First-principles data

Formula & System & Method & Remark & Result \\
\hline
OH-terminated m-HfO$_2$(-111) (terminal OH: 2.3 nm⁻², bridging OH: 2.3 nm⁻²) & Zr atom (in C6H18N3Zr; bonded to 3 N, and to 2 O of the surface) of reacted Zr(NMe2)4 (split into C6H18N3Zr (on Hf and O) and C2H7N (with H from the slab, with no bond to the surface)), adsorbed at a surface density of 0.76 × 10¹⁴ per cm² & r2SCAN+rVV10 & other products may be lower & shortest Zr–N bond length 2.07 Å; longest Zr-N bond distance 2.21 Å; minimum Zr–O bond distance to the substrate 1.94 Å; longest adsorbate–surface Zr–O bond 2.23 Å; perpendicular height above the outermost heavy atom of the adsorbate-free substrate 0.9 Å \\
bare CoSi2(111), ending in a Si-Co-Si trilayer & Zr atom (bonded to 4 N, and to 3 Co of the surface) of intact adsorbed Zr(NEtMe)4, coverage 0.91 per nm² & r2SCAN+rVV10 & - & shortest Zr–N bond length 2.12 Å; longest Zr-N bond distance 2.34 Å; minimum Zr–Co bond distance to the substrate 3.23 Å; longest adsorbate–surface Zr–Co bond 3.28 Å; perpendicular height above the outermost heavy atom of the adsorbate-free substrate 1.9 Å \\
α-cristobalite SiO$_2$(101) surface with 4.9 single silanol groups per nm² & Zr atom (in C4H13N2OZr; bonded to 2 N and O, and to 2 O of the surface) of the adsorbed product of the step O-Zr(NMe2)3* + H2O → O-Zr(NMe2)2(OH)* + HNMe2 (earlier: Zr(NMe2)4 binds at O-H and loses NMe2 as HNMe2), adsorbed at a surface density of 0.61 × 10¹⁴ per cm² & r2SCAN+rVV10 & the product may have lower forms & shortest Zr–N bond length 2.02 Å; longest Zr-N bond distance 2.12 Å; bond distance R(Zr–O) 2.07 Å; minimum Zr–O bond distance to the substrate 1.97 Å; longest adsorbate–surface Zr–O bond 2.43 Å; perpendicular height above the outermost heavy atom of the adsorbate-free substrate 1.2 Å \\
clean TiN(100) slab & Zr atom (bonded to 3 N and 5 C, and to N of the surface) of intact adsorbed ZrCp(NMe2)3, adsorbed at a surface density of 0.86 × 10¹⁴ per cm² & r2SCAN+rVV10 & - & shortest Zr–N bond length 2.20 Å; longest Zr-N bond distance 2.33 Å; shortest Zr–C bond length 2.63 Å; longest Zr-C bond distance 2.67 Å; distance from adsorbate Zr to the bonded surface N atom 2.39 Å; perpendicular height above the outermost heavy atom of the adsorbate-free substrate 2.6 Å \\
hydroxylated α-Al$_2$O$_3$(0001) surface with 15.3 bridging OH groups per nm² & Zr atom (in C9H17N2Zr; bonded to 2 N and 5 C, and to 3 O of the surface) of the adsorbed product of the step O-H* + ZrCp(NMe2)3 → O-Zr(C5H5)(NMe2)2* + HNMe2, adsorbed at a surface density of 0.73 × 10¹⁴ per cm² & r2SCAN+rVV10 & the product may have lower forms & shortest Zr–N bond length 2.18 Å; longest Zr-N bond distance 2.19 Å; shortest Zr–C bond length 2.58 Å; longest Zr-C bond distance 2.62 Å; minimum Zr–O bond distance to the substrate 2.08 Å; longest adsorbate–surface Zr–O bond 2.46 Å \\
hydroxylated wurtzite ZnO(0001) surface with 5.6 OH per nm² in bridge sites & Zr atom (in C6H18N3Zr; bonded to 3 N, and to 2 O of the surface) of the adsorbed product of the step O-H* + Zr(NMe2)4 → O-Zr(NMe2)3* + HNMe2, adsorbed at a surface density of 0.92 × 10¹⁴ per cm² & r2SCAN+rVV10 & the slab has an unscreened polarization field; the product may have lower forms & shortest Zr–N bond length 2.06 Å; longest Zr-N bond distance 2.35 Å; minimum Zr–O bond distance to the substrate 1.88 Å; longest adsorbate–surface Zr–O bond 2.08 Å; perpendicular height above the outermost heavy atom of the adsorbate-free substrate 1.4 Å \\
a-InGaZnO$_4$ (6.9 OH/nm²) & Zr atom (in C6H17N2OZr; bonded to 2 N and O, and to 2 O of the surface) of the adsorbed product of the step O-Zr(NEtMe)3* + H2O → O-Zr(NEtMe)2(OH)* + HNEtMe (earlier: Zr(NEtMe)4 binds at O-H and loses NEtMe as HNEtMe), adsorbed at a surface density of 0.86 × 10¹⁴ per cm² & r2SCAN+rVV10 & one small patch, and a learned potential made the glass; the surface is metastable, as it has a lower form; the product may have lower forms & shortest Zr–N bond length 2.04 Å; longest Zr-N bond distance 2.39 Å; bond distance R(Zr–O) 2.14 Å; minimum Zr–O bond distance to the substrate 1.95 Å; longest adsorbate–surface Zr–O bond 2.03 Å; perpendicular height above the outermost heavy atom of the adsorbate-free substrate -0.3 Å \\
Ru(0001) surface with a monolayer of hydrogen adsorbed at fcc hollow sites & Zr atom (in C11H24N3Zr, which has no bond to the surface; bonded to 3 N and 5 C) of reacted ZrCp(NMe2)3 (turned into C11H24N3Zr (with H from the slab, with no bond to the surface)), adsorbed at a surface density of 0.99 × 10¹⁴ per cm² & r2SCAN+rVV10 & other products may be lower & shortest Zr–N bond length 2.00 Å; longest Zr-N bond distance 2.37 Å; shortest Zr–C bond length 2.50 Å; longest Zr-C bond distance 2.55 Å; perpendicular height above the outermost heavy atom of the adsorbate-free substrate 4.6 Å \\